Relaxed structures from a DFT study of Re on Zn's site in ZnO (P63mc)

They can include metastable forms and reference structures, such as a clean host or a free molecule. Learned potentials proposed many of the starting structures, and made any amorphous part.

A periodic cell (O150ReZn149, charge +2, net moment 3 μB), relaxed in DD-r2SCAN (23.1% exact exchange):
300
Lattice="16.1289 0 0 -8.0644 13.968 0 0 0 15.5288" pbc="T T T"
Zn 3.22 1.884 0.039
Zn 12.824 1.908 0.006
Zn -1.633 4.665 0
Zn 1.598 4.662 0.002
Zn -3.209 7.409 0.002
Zn -1.582 10.225 0.005
Zn 8.042 10.237 0.039
Zn 4.825 10.253 0.002
Zn 0.043 13.042 0.002
Zn 3.208 13.05 0
Zn -0.144 1.928 0.074
Zn -4.786 10.069 0.084
Zn -3.048 13.078 0.084
Zn 6.323 13.128 0.074
O -6.381 12.996 1.719
O -0.018 1.85 2.016
O 3.21 1.842 1.983
O 6.436 1.863 1.961
O 9.661 1.869 1.961
O 12.882 1.874 1.972
O -1.617 4.646 1.967
O 1.606 4.646 1.968
O 4.824 4.651 1.961
O 8.05 4.664 1.958
O 11.276 4.666 1.961
O -3.224 7.442 1.968
O 0.001 7.443 1.962
O 3.226 7.449 1.962
O 6.448 7.464 1.961
O 9.669 7.462 1.961
O -4.827 10.22 2.015
O -1.607 10.239 1.971
O 1.619 10.245 1.962
O 4.844 10.254 1.968
O 8.074 10.266 1.983
O -3.2 13.038 2.015
O 0.007 13.039 1.968
O 3.232 13.044 1.967
O 6.453 13.059 2.016
Zn 1.6 0.908 2.565
Zn 4.844 0.944 2.62
Zn 8.056 0.936 2.587
Zn 11.267 0.939 2.591
Zn 14.472 0.957 2.636
Zn -0.005 3.736 2.61
Zn 3.218 3.728 2.596
Zn 6.444 3.731 2.583
Zn 9.663 3.733 2.58
Zn 12.884 3.741 2.591
Zn -1.607 6.511 2.588
Zn 1.616 6.516 2.584
Zn 4.838 6.519 2.581
Zn 8.055 6.521 2.583
Zn 11.282 6.523 2.587
Zn -3.191 9.286 2.619
Zn 0.016 9.303 2.584
Zn 3.229 9.31 2.584
Zn 6.444 9.317 2.596
Zn 9.669 9.3 2.62
Zn -4.796 12.081 2.6
Zn -1.573 12.088 2.619
Zn 1.622 12.104 2.588
Zn 4.826 12.104 2.61
Zn 8.078 12.128 2.565
O 1.611 0.892 4.534
O 9.669 3.729 4.549
O 4.84 6.517 4.55
O 8.097 12.127 4.534
O 4.835 0.93 4.577
O 8.057 0.932 4.553
O 11.283 0.934 4.557
O 14.506 0.937 4.59
O 0.002 3.72 4.571
O 3.22 3.717 4.559
O 6.445 3.725 4.551
O 12.897 3.73 4.557
O -1.61 6.514 4.555
O 1.616 6.514 4.552
O 8.061 6.524 4.551
O 11.286 6.524 4.553
O -3.217 9.309 4.578
O 0.007 9.308 4.552
O 3.231 9.311 4.552
O 6.456 9.321 4.559
O 9.677 9.316 4.577
O -4.849 12.112 4.56
O -1.606 12.099 4.578
O 1.618 12.105 4.555
O 4.843 12.105 4.571
Zn 0.003 1.859 5.167
Zn 3.217 1.86 5.167
Zn 6.455 1.87 5.181
Zn 9.669 1.869 5.17
Zn 12.883 1.874 5.186
Zn -1.618 4.654 5.177
Zn 1.614 4.661 5.182
Zn 4.836 4.657 5.172
Zn 8.058 4.66 5.168
Zn 11.28 4.659 5.17
Zn -3.224 7.435 5.178
Zn 0.004 7.445 5.171
Zn 3.227 7.449 5.169
Zn 9.672 7.442 5.181
Zn 6.449 7.451 5.172
Zn -4.831 10.233 5.178
Zn -1.595 10.233 5.188
Zn 1.619 10.241 5.171
Zn 4.835 10.24 5.182
Zn 8.062 10.252 5.167
Zn -6.443 13.031 5.242
Zn -3.213 13.035 5.177
Zn 0.013 13.042 5.178
Zn 3.225 13.042 5.177
Zn 6.456 13.035 5.167
O -0.001 1.861 7.143
O 3.226 1.863 7.143
O 6.451 1.865 7.149
O 9.672 1.867 7.139
O -1.617 4.652 7.145
O 4.837 4.656 7.143
O 8.06 4.659 7.139
O 11.283 4.658 7.139
O -3.225 7.439 7.146
O 0.003 7.445 7.14
O 3.227 7.449 7.139
O 9.674 7.449 7.149
O 6.451 7.451 7.143
O 1.618 10.242 7.14
O 8.064 10.242 7.143
O 0.009 13.041 7.146
O 3.227 13.042 7.145
O 6.452 13.038 7.143
O 12.895 1.867 7.153
O 1.614 4.652 7.15
O -4.833 10.232 7.154
O -1.606 10.239 7.154
O 4.843 10.244 7.151
O -6.443 13.032 7.242
O -3.213 13.037 7.154
Zn 1.613 0.982 7.748
Zn -4.783 12.073 7.748
Zn 8.02 12.08 7.748
Zn 4.846 0.939 7.758
Zn 8.067 0.935 7.76
Zn 11.279 0.936 7.759
Zn 14.503 0.938 7.751
Zn -0.005 3.734 7.757
Zn 3.23 3.734 7.763
Zn 6.452 3.73 7.76
Zn 9.672 3.728 7.755
Zn 12.893 3.732 7.759
Zn -1.607 6.515 7.756
Zn 1.616 6.519 7.758
Zn 4.837 6.519 7.755
Zn 8.06 6.515 7.76
Zn 11.288 6.514 7.76
Zn -3.208 9.293 7.757
Zn 0.013 9.304 7.76
Zn 3.227 9.308 7.758
Zn 6.446 9.303 7.763
Zn 9.674 9.302 7.758
Zn -1.588 12.1 7.757
Zn 1.619 12.102 7.756
Zn 4.828 12.105 7.757
O 4.832 0.932 9.737
O 8.059 0.932 9.732
O 11.282 0.933 9.73
O 14.511 0.934 9.729
O 0 3.72 9.732
O 3.223 3.718 9.739
O 6.446 3.726 9.732
O 9.671 3.728 9.727
O 12.897 3.73 9.73
O -1.605 6.513 9.727
O 1.617 6.513 9.729
O 4.838 6.519 9.728
O 8.06 6.522 9.732
O 11.286 6.523 9.732
O -3.211 9.301 9.731
O 0.011 9.306 9.73
O 3.232 9.31 9.729
O 6.456 9.317 9.739
O 9.673 9.317 9.737
O -1.596 12.098 9.731
O 1.621 12.101 9.727
O 4.842 12.108 9.732
O 1.612 0.941 9.767
O -4.811 12.089 9.775
O 8.055 12.102 9.767
Zn -6.439 13.029 9.947
Zn -0.03 1.878 10.35
Zn 6.457 1.87 10.346
Zn 9.671 1.869 10.343
Zn 12.886 1.872 10.338
Zn -1.619 4.656 10.34
Zn 1.61 4.659 10.344
Zn 4.838 4.662 10.343
Zn 8.061 4.658 10.342
Zn 11.281 4.657 10.343
Zn -3.218 7.431 10.339
Zn 0.006 7.445 10.343
Zn 3.225 7.45 10.343
Zn 6.446 7.446 10.343
Zn 9.673 7.44 10.346
Zn -4.824 10.191 10.338
Zn -1.595 10.233 10.342
Zn 1.62 10.24 10.343
Zn 4.834 10.244 10.344
Zn -3.173 13.05 10.338
Zn 0.02 13.039 10.339
Zn 3.223 13.042 10.34
Zn 6.423 13.055 10.35
Zn 3.245 1.878 10.364
Zn 8.061 10.218 10.364
O -0.012 1.845 12.329
O 3.21 1.84 12.349
O 6.439 1.863 12.322
O 9.664 1.872 12.315
O 12.886 1.872 12.312
O -1.618 4.642 12.313
O 1.606 4.642 12.32
O 4.829 4.653 12.318
O 8.053 4.662 12.315
O 11.275 4.662 12.315
O -3.221 7.425 12.311
O 0.004 7.442 12.314
O 3.227 7.449 12.315
O 6.449 7.459 12.318
O 9.67 7.46 12.322
O -4.819 10.197 12.321
O -1.604 10.238 12.318
O 1.621 10.244 12.314
O 4.847 10.256 12.32
O 8.076 10.267 12.349
O -3.176 13.042 12.321
O 0.024 13.045 12.311
O 3.235 13.048 12.313
O 6.461 13.056 12.329
Zn 4.85 0.935 12.949
Zn 8.062 0.936 12.931
Zn 11.271 0.941 12.929
Zn 1.589 1.006 12.944
Zn -0.012 3.735 12.937
Zn 3.224 3.738 12.935
Zn 6.448 3.731 12.93
Zn 9.665 3.732 12.931
Zn 12.885 3.736 12.929
Zn -1.602 6.504 12.926
Zn 1.617 6.515 12.929
Zn 4.836 6.52 12.93
Zn 8.057 6.518 12.93
Zn 11.284 6.517 12.931
Zn -3.181 9.264 12.934
Zn 0.019 9.301 12.93
Zn 3.231 9.31 12.929
Zn 6.44 9.306 12.935
Zn 9.679 9.299 12.949
Zn -4.665 12.005 12.873
Zn -1.549 12.091 12.934
Zn 1.63 12.103 12.926
Zn 4.823 12.111 12.937
Zn 7.987 12.088 12.944
Zn 14.475 0.955 12.951
O -6.358 12.982 13.131
O 4.793 0.916 14.925
O 8.034 0.931 14.905
O 11.253 0.938 14.902
O 14.444 0.972 14.916
O -0.015 3.728 14.908
O 3.201 3.7 14.908
O 6.429 3.728 14.901
O 9.654 3.738 14.903
O 12.878 3.753 14.902
O -1.6 6.511 14.897
O 1.619 6.51 14.9
O 4.836 6.52 14.901
O 8.05 6.536 14.901
O 11.275 6.545 14.905
O -3.188 9.278 14.904
O 0.017 9.302 14.9
O 3.236 9.311 14.9
O 6.461 9.345 14.908
O 9.668 9.359 14.925
O -1.565 12.09 14.904
O 1.625 12.098 14.897
O 4.828 12.117 14.908
O 1.463 0.919 15.015
O -4.655 12 15.01
O 8 12.241 15.015
Re -6.299 12.949 15.214
Zn 6.439 1.88 15.525
Zn 9.644 1.878 15.521
Zn 4.821 4.663 15.522
Zn 8.042 4.669 15.519
Zn 11.26 4.677 15.521
Zn 0.009 7.443 15.522
Zn 3.223 7.451 15.522
Zn 6.437 7.461 15.523
Zn 9.655 7.451 15.525
Zn 1.623 10.238 15.522

A periodic cell (O150ReZn149, charge +3, net moment 2 μB), relaxed in r2SCAN:
300
Lattice="16.1778 0 0 -8.0889 14.0103 0 0 0 15.6339" pbc="T T T"
Zn 6.505 1.888 0.003
Zn 12.907 1.888 0.003
Zn -1.628 4.693 -0.001
Zn 1.617 4.696 0.012
Zn 4.862 4.693 -0.001
Zn 9.706 7.432 0.003
Zn -3.221 7.453 -0.001
Zn 6.456 7.453 -0.001
Zn -1.596 10.261 0.012
Zn 4.83 10.261 0.012
Zn 0.024 13.073 -0.001
Zn 3.21 13.073 -0.001
Zn -0.13 1.973 0.094
Zn 3.365 1.973 0.094
Zn -4.828 10.11 0.094
Zn 8.062 10.11 0.094
Zn -3.081 13.136 0.094
Zn 6.315 13.136 0.094
O -6.472 13.076 1.713
O -0.003 1.859 2.021
O 3.237 1.859 2.021
O 6.465 1.865 1.972
O 9.706 1.866 1.965
O 12.947 1.865 1.972
O -1.614 4.665 1.971
O 1.617 4.663 1.98
O 4.848 4.665 1.971
O 8.087 4.671 1.965
O 11.325 4.671 1.965
O -3.239 7.479 1.971
O -0.002 7.471 1.969
O 3.237 7.471 1.969
O 6.473 7.479 1.971
O 9.706 7.478 1.972
O -4.863 10.277 2.021
O -1.625 10.278 1.98
O 1.617 10.276 1.969
O 4.859 10.278 1.98
O 8.097 10.277 2.021
O -3.243 13.083 2.021
O -0.008 13.075 1.971
O 3.242 13.075 1.971
O 6.477 13.083 2.021
Zn 1.617 0.949 2.628
Zn 8.095 0.936 2.606
Zn 11.317 0.936 2.606
Zn 6.475 3.741 2.606
Zn 9.706 3.736 2.598
Zn 12.937 3.741 2.606
Zn -0.002 3.763 2.64
Zn 3.236 3.763 2.64
Zn -1.618 6.539 2.605
Zn 1.617 6.545 2.605
Zn 4.852 6.539 2.605
Zn 8.086 6.532 2.606
Zn 11.326 6.532 2.606
Zn -3.214 9.326 2.64
Zn 0.005 9.337 2.605
Zn 3.229 9.337 2.605
Zn 6.448 9.326 2.64
Zn -4.841 12.135 2.628
Zn -1.595 12.13 2.64
Zn 1.617 12.141 2.605
Zn 4.829 12.13 2.64
Zn 8.075 12.135 2.628
Zn 4.88 0.95 2.666
Zn 14.532 0.95 2.666
Zn 9.706 9.309 2.666
O 1.617 0.901 4.585
O 4.852 0.934 4.621
O 8.086 0.933 4.578
O 11.326 0.933 4.578
O 14.56 0.934 4.621
O 0.003 3.732 4.602
O 3.231 3.732 4.602
O 6.469 3.735 4.578
O 9.706 3.736 4.571
O 12.943 3.735 4.578
O -1.62 6.538 4.577
O 1.617 6.537 4.578
O 4.854 6.538 4.577
O 8.089 6.54 4.578
O 11.324 6.54 4.578
O -3.237 9.345 4.602
O -0.002 9.341 4.578
O 3.236 9.341 4.578
O 6.472 9.345 4.602
O 9.706 9.341 4.621
O -1.623 12.141 4.602
O 1.617 12.144 4.577
O 4.858 12.141 4.602
O -4.882 12.159 4.586
O 8.117 12.159 4.585
Zn 0 1.873 5.226
Zn 3.234 1.873 5.226
Zn 6.486 1.877 5.224
Zn 9.706 1.871 5.205
Zn 12.926 1.877 5.224
Zn -1.625 4.674 5.216
Zn 1.617 4.683 5.227
Zn 4.86 4.674 5.216
Zn 8.091 4.669 5.205
Zn 11.321 4.669 5.205
Zn -3.236 7.464 5.216
Zn -0.001 7.472 5.207
Zn 3.235 7.472 5.207
Zn 6.47 7.464 5.216
Zn 9.706 7.455 5.224
Zn -4.849 10.272 5.226
Zn -1.607 10.268 5.227
Zn 1.617 10.274 5.207
Zn 4.842 10.268 5.227
Zn 8.084 10.273 5.226
Zn -3.232 13.073 5.226
Zn 0.006 13.08 5.216
Zn 3.228 13.08 5.216
Zn 6.467 13.073 5.226
Zn -6.472 13.076 5.306
O -0.004 1.872 7.206
O 3.238 1.872 7.206
O 6.475 1.871 7.197
O 9.706 1.87 7.18
O 12.937 1.871 7.197
O -1.623 4.671 7.19
O 1.617 4.67 7.2
O 4.857 4.671 7.19
O 8.09 4.669 7.18
O 11.322 4.669 7.18
O -3.238 7.468 7.19
O -0.001 7.472 7.182
O 3.235 7.472 7.182
O 6.472 7.468 7.19
O 9.706 7.467 7.197
O -4.852 10.269 7.206
O -1.618 10.274 7.2
O 1.617 10.275 7.182
O 4.853 10.274 7.2
O 8.086 10.269 7.206
O -3.231 13.077 7.206
O 0.002 13.08 7.19
O 3.232 13.08 7.19
O 6.465 13.077 7.206
O -6.472 13.076 7.31
Zn 4.868 0.943 7.816
Zn 8.097 0.937 7.815
Zn 11.315 0.937 7.815
Zn 14.544 0.943 7.816
Zn 1.617 0.995 7.817
Zn 6.477 3.742 7.815
Zn 9.706 3.736 7.807
Zn 12.935 3.742 7.815
Zn -0.008 3.756 7.817
Zn 3.242 3.756 7.817
Zn -1.615 6.54 7.81
Zn 1.617 6.547 7.811
Zn 4.849 6.54 7.81
Zn 8.086 6.529 7.815
Zn 11.326 6.529 7.815
Zn -3.222 9.324 7.817
Zn 0.007 9.336 7.811
Zn 3.228 9.336 7.811
Zn 6.457 9.324 7.817
Zn 9.706 9.323 7.816
Zn -4.801 12.112 7.817
Zn -1.597 12.138 7.817
Zn 1.617 12.138 7.811
Zn 4.832 12.138 7.817
Zn 8.035 12.112 7.817
O 4.856 0.936 9.803
O 8.09 0.933 9.794
O 11.322 0.933 9.794
O 14.556 0.936 9.803
O -0.001 3.743 9.8
O 3.235 3.743 9.8
O 6.47 3.738 9.794
O 9.706 3.736 9.786
O 12.942 3.738 9.794
O -1.615 6.54 9.789
O 1.617 6.541 9.79
O 4.849 6.54 9.789
O 8.087 6.538 9.794
O 11.326 6.538 9.794
O -3.23 9.337 9.8
O 0.002 9.339 9.79
O 3.233 9.339 9.79
O 6.465 9.337 9.8
O 9.706 9.336 9.803
O -1.612 12.139 9.8
O 1.617 12.138 9.789
O 4.847 12.139 9.8
O 1.617 0.957 9.856
O -4.834 12.131 9.856
O 8.069 12.131 9.856
Zn -6.472 13.076 10.002
Zn -0.04 1.9 10.418
Zn 3.275 1.9 10.418
Zn 6.489 1.879 10.415
Zn 9.706 1.873 10.412
Zn 12.923 1.879 10.415
Zn -1.627 4.681 10.412
Zn 1.617 4.685 10.414
Zn 4.862 4.681 10.412
Zn 8.093 4.668 10.412
Zn 11.319 4.668 10.412
Zn -3.232 7.459 10.412
Zn 0.002 7.474 10.412
Zn 3.232 7.474 10.412
Zn 6.466 7.459 10.412
Zn 9.706 7.451 10.415
Zn -4.846 10.224 10.418
Zn 8.081 10.224 10.418
Zn -1.606 10.267 10.414
Zn 1.617 10.271 10.412
Zn 4.84 10.267 10.414
Zn -3.189 13.095 10.418
Zn 0.013 13.079 10.412
Zn 3.221 13.079 10.412
Zn 6.423 13.095 10.418
O -0.014 1.866 12.42
O 3.249 1.866 12.42
O 6.474 1.87 12.4
O 9.706 1.871 12.393
O 12.938 1.87 12.4
O -1.623 4.669 12.395
O 1.617 4.665 12.399
O 4.857 4.669 12.395
O 8.091 4.669 12.393
O 11.321 4.669 12.393
O -3.239 7.469 12.395
O -0.001 7.472 12.392
O 3.235 7.472 12.392
O 6.473 7.469 12.395
O 9.706 7.468 12.4
O -4.863 10.264 12.42
O -1.623 10.277 12.399
O 1.617 10.275 12.392
O 4.857 10.277 12.399
O 8.097 10.264 12.42
O -3.231 13.09 12.42
O 0.001 13.081 12.395
O 3.233 13.081 12.395
O 6.466 13.09 12.42
Zn 1.617 1.032 12.921
Zn -4.769 12.093 12.921
Zn 8.003 12.093 12.921
Zn 8.099 0.937 13.017
Zn 11.313 0.937 13.017
Zn 4.885 0.953 13.037
Zn 14.527 0.953 13.038
Zn 6.479 3.744 13.017
Zn 9.706 3.736 13.019
Zn 12.933 3.744 13.017
Zn -0.009 3.77 13.019
Zn 3.243 3.77 13.019
Zn -1.614 6.54 13.012
Zn 1.617 6.546 13.015
Zn 4.849 6.54 13.012
Zn 8.085 6.527 13.017
Zn 11.327 6.527 13.017
Zn -3.211 9.316 13.019
Zn 0.006 9.336 13.015
Zn 3.228 9.336 13.015
Zn 6.445 9.316 13.019
Zn 9.706 9.303 13.037
Zn -1.585 12.133 13.019
Zn 1.617 12.138 13.012
Zn 4.819 12.133 13.019
O -6.472 13.076 13.227
O 4.839 0.926 15.022
O 8.085 0.926 14.998
O 11.327 0.926 14.998
O 14.574 0.926 15.022
O 0.008 3.74 15.001
O 3.227 3.74 15.001
O 6.462 3.738 14.998
O 9.706 3.736 14.998
O 12.951 3.738 14.998
O -1.61 6.543 14.992
O 1.617 6.539 14.994
O 4.845 6.543 14.992
O 8.082 6.545 14.998
O 11.33 6.545 14.998
O -3.229 9.346 15.001
O 0 9.34 14.994
O 3.235 9.34 14.994
O 6.463 9.346 15.001
O 9.706 9.357 15.022
O -1.62 12.133 15.001
O 1.617 12.133 14.992
O 4.854 12.133 15.001
O 1.617 0.914 15.148
O -4.871 12.152 15.148
O 8.105 12.152 15.148
Re -6.472 13.076 15.342
Zn 9.706 1.87 15.625
Zn 8.09 4.669 15.625
Zn 11.322 4.669 15.625
Zn 0.006 7.476 15.629
Zn 3.228 7.476 15.629
Zn 1.617 10.267 15.629

A periodic cell (O150ReZn149, charge +3, net moment 2 μB), relaxed in HSEsol:
300
Lattice="16.0773 0 0 -8.0386 13.9233 0 0 0 15.5023" pbc="T T T"
Zn 6.465 1.877 0
Zn 12.826 1.877 0
Zn 1.607 4.666 0.009
Zn 9.646 7.385 0
Zn -1.587 10.198 0.009
Zn 4.801 10.198 0.009
Zn -0.131 1.96 0.093
Zn 3.345 1.96 0.093
Zn -4.799 10.046 0.093
Zn 8.014 10.046 0.093
Zn -3.061 13.057 0.093
Zn 6.275 13.057 0.093
O -6.432 12.995 1.699
O -0.003 1.848 2.006
O 3.217 1.848 2.006
O 6.425 1.854 1.956
O 9.646 1.855 1.95
O 12.866 1.854 1.956
O -1.604 4.636 1.956
O 1.607 4.634 1.965
O 4.818 4.636 1.956
O 8.037 4.642 1.95
O 11.255 4.642 1.95
O -3.219 7.432 1.956
O -0.002 7.425 1.955
O 3.217 7.425 1.955
O 6.433 7.432 1.956
O 9.646 7.432 1.956
O -4.833 10.213 2.006
O -1.615 10.214 1.965
O 1.607 10.212 1.955
O 4.829 10.214 1.965
O 8.047 10.213 2.006
O -3.222 13.002 2.006
O -0.008 12.994 1.956
O 3.222 12.994 1.956
O 6.437 13.002 2.006
Zn 1.607 0.945 2.604
Zn 4.85 0.944 2.641
Zn 8.045 0.93 2.583
Zn 11.247 0.93 2.583
Zn 14.442 0.944 2.641
Zn -0.002 3.74 2.616
Zn 3.216 3.74 2.616
Zn 6.435 3.718 2.583
Zn 9.646 3.713 2.574
Zn 12.857 3.718 2.583
Zn -1.607 6.498 2.582
Zn 1.607 6.505 2.582
Zn 4.822 6.498 2.582
Zn 8.036 6.491 2.583
Zn 11.256 6.491 2.583
Zn -3.193 9.267 2.616
Zn 0.006 9.279 2.582
Zn 3.209 9.279 2.582
Zn 6.407 9.267 2.616
Zn 9.646 9.251 2.641
Zn -4.809 12.059 2.604
Zn -1.584 12.054 2.616
Zn 1.607 12.066 2.582
Zn 4.798 12.054 2.616
Zn 8.024 12.059 2.604
O 1.607 0.896 4.55
O 8.036 0.927 4.541
O 11.256 0.927 4.541
O 6.428 3.712 4.541
O 9.646 3.713 4.535
O 12.863 3.712 4.541
O -1.609 6.497 4.54
O 1.607 6.497 4.541
O 4.824 6.497 4.54
O 8.038 6.5 4.541
O 11.253 6.5 4.541
O -0.001 9.283 4.541
O 3.216 9.283 4.541
O -4.852 12.083 4.55
O 1.607 12.068 4.54
O 8.066 12.083 4.55
O 4.822 0.928 4.582
O 14.469 0.928 4.582
O 0.003 3.71 4.565
O 3.211 3.71 4.565
O -3.217 9.287 4.565
O 6.431 9.287 4.565
O 9.646 9.283 4.582
O -1.613 12.065 4.565
O 4.827 12.065 4.565
Zn -0.001 1.862 5.179
Zn 3.215 1.862 5.179
Zn 6.446 1.865 5.179
Zn 9.646 1.859 5.16
Zn 12.846 1.865 5.179
Zn -1.615 4.645 5.17
Zn 4.83 4.645 5.17
Zn 8.041 4.64 5.16
Zn 11.251 4.64 5.16
Zn 1.607 4.654 5.181
Zn -3.216 7.418 5.17
Zn -0.001 7.426 5.161
Zn 3.215 7.426 5.161
Zn 6.43 7.418 5.17
Zn 9.646 7.408 5.179
Zn -4.819 10.207 5.179
Zn -1.597 10.204 5.181
Zn 1.607 10.21 5.161
Zn 4.812 10.204 5.181
Zn 8.033 10.207 5.179
Zn -3.211 12.993 5.179
Zn 0.007 12.999 5.17
Zn 3.208 12.999 5.17
Zn 6.425 12.993 5.179
Zn -6.432 12.995 5.261
O -0.005 1.861 7.145
O 3.219 1.861 7.145
O 6.435 1.859 7.139
O 9.646 1.858 7.122
O 12.856 1.859 7.139
O -1.613 4.642 7.131
O 1.607 4.641 7.141
O 4.827 4.642 7.131
O 8.039 4.64 7.122
O 11.252 4.64 7.122
O -3.218 7.421 7.131
O -0.001 7.426 7.124
O 3.215 7.426 7.124
O 6.432 7.421 7.131
O 9.646 7.42 7.139
O -4.822 10.204 7.145
O -1.608 10.211 7.141
O 1.607 10.211 7.124
O 4.823 10.211 7.141
O 8.036 10.204 7.145
O -3.209 12.997 7.145
O 0.003 12.999 7.131
O 3.212 12.999 7.131
O 6.424 12.997 7.145
O -6.432 12.995 7.258
Zn 4.838 0.937 7.748
Zn 8.047 0.931 7.748
Zn 11.245 0.931 7.748
Zn 14.454 0.937 7.748
Zn 1.607 0.994 7.745
Zn 6.437 3.719 7.748
Zn 9.646 3.713 7.74
Zn 12.854 3.719 7.748
Zn -1.605 6.5 7.744
Zn 1.607 6.506 7.744
Zn 4.819 6.5 7.744
Zn 8.036 6.489 7.748
Zn 11.255 6.489 7.748
Zn 0.006 9.278 7.744
Zn 3.208 9.278 7.744
Zn 9.646 9.265 7.748
Zn -4.767 12.034 7.745
Zn 7.981 12.034 7.745
Zn 1.607 12.063 7.744
Zn -0.008 3.733 7.75
Zn 3.222 3.733 7.75
Zn -3.202 9.266 7.75
Zn 6.416 9.266 7.75
Zn -1.587 12.063 7.75
Zn 4.801 12.063 7.75
O 4.825 0.93 9.723
O 8.039 0.927 9.714
O 11.252 0.927 9.714
O 14.466 0.93 9.723
O -0.001 3.719 9.72
O 3.215 3.719 9.72
O 6.43 3.715 9.714
O 9.646 3.713 9.706
O 12.862 3.715 9.714
O -1.605 6.5 9.709
O 1.607 6.5 9.71
O 4.819 6.5 9.709
O 8.036 6.497 9.714
O 11.255 6.497 9.714
O -3.211 9.279 9.72
O 0.001 9.281 9.71
O 3.213 9.281 9.71
O 6.425 9.279 9.72
O 9.646 9.279 9.723
O -1.603 12.064 9.72
O 1.607 12.063 9.709
O 4.817 12.064 9.72
O 1.607 0.951 9.769
O -4.804 12.056 9.769
O 8.018 12.056 9.769
Zn -6.432 12.995 9.882
Zn -0.038 1.887 10.328
Zn 3.252 1.887 10.328
Zn 6.448 1.867 10.326
Zn 9.646 1.861 10.323
Zn 12.844 1.867 10.326
Zn 8.042 4.639 10.323
Zn 11.249 4.639 10.323
Zn -1.617 4.651 10.323
Zn 1.607 4.655 10.324
Zn 4.831 4.651 10.323
Zn -3.212 7.413 10.323
Zn 0.002 7.427 10.323
Zn 3.212 7.427 10.323
Zn 6.426 7.413 10.323
Zn 9.646 7.406 10.325
Zn -4.816 10.163 10.328
Zn -1.596 10.204 10.324
Zn 1.607 10.208 10.323
Zn 4.811 10.204 10.324
Zn 8.031 10.163 10.328
Zn -3.171 13.012 10.328
Zn 0.012 12.998 10.323
Zn 3.202 12.998 10.323
Zn 6.386 13.012 10.328
O -0.012 1.852 12.317
O 3.226 1.852 12.317
O 6.433 1.858 12.298
O 9.646 1.859 12.291
O 12.858 1.858 12.298
O -1.612 4.64 12.293
O 1.607 4.635 12.297
O 4.827 4.64 12.293
O 8.04 4.64 12.291
O 11.251 4.64 12.291
O -3.219 7.423 12.293
O -0.001 7.426 12.29
O 3.215 7.426 12.29
O 6.433 7.423 12.293
O 9.646 7.423 12.298
O -4.833 10.203 12.317
O -1.614 10.214 12.297
O 1.607 10.211 12.29
O 4.828 10.214 12.297
O 8.047 10.203 12.317
O -3.214 13.007 12.317
O 0.001 12.999 12.293
O 3.214 12.999 12.293
O 6.428 13.007 12.317
Zn 1.607 1.026 12.82
Zn -4.739 12.018 12.82
Zn 7.954 12.018 12.82
Zn 4.853 0.946 12.924
Zn 8.049 0.931 12.906
Zn 11.243 0.931 12.906
Zn 14.438 0.946 12.924
Zn -0.009 3.746 12.907
Zn 3.223 3.746 12.907
Zn 6.438 3.721 12.906
Zn 9.646 3.713 12.907
Zn 12.853 3.721 12.906
Zn -1.605 6.5 12.901
Zn 1.607 6.505 12.904
Zn 4.819 6.5 12.901
Zn 8.035 6.487 12.906
Zn 11.256 6.487 12.906
Zn 9.646 9.247 12.924
Zn -3.192 9.258 12.907
Zn 0.006 9.279 12.904
Zn 3.208 9.279 12.904
Zn 6.406 9.258 12.907
Zn -1.576 12.058 12.907
Zn 1.607 12.063 12.901
Zn 4.79 12.058 12.907
O -6.432 12.995 13.129
O 4.809 0.921 14.896
O 8.035 0.92 14.874
O 11.256 0.92 14.874
O 14.482 0.921 14.896
O 0.007 3.716 14.877
O 3.207 3.716 14.877
O 6.422 3.715 14.874
O 9.646 3.713 14.874
O 12.87 3.715 14.874
O -1.6 6.502 14.868
O 1.607 6.498 14.87
O 4.815 6.502 14.868
O 8.032 6.504 14.874
O 11.259 6.504 14.874
O -3.21 9.288 14.877
O 0 9.282 14.87
O 3.215 9.282 14.87
O 6.424 9.288 14.877
O 9.646 9.298 14.896
O -1.61 12.059 14.877
O 1.607 12.058 14.868
O 4.824 12.059 14.877
O 1.607 0.902 15.026
O -4.847 12.08 15.026
O 8.061 12.08 15.026
Re -6.432 12.995 15.212
Zn 9.646 1.858 15.492
Zn 8.04 4.64 15.492
Zn 11.252 4.64 15.492
Zn -1.618 4.664 15.499
Zn 4.832 4.664 15.499
Zn -3.201 7.406 15.499
Zn 0.006 7.43 15.496
Zn 3.208 7.43 15.496
Zn 6.415 7.406 15.499
Zn 1.607 10.203 15.496
Zn 0.024 12.992 15.499
Zn 3.19 12.992 15.499
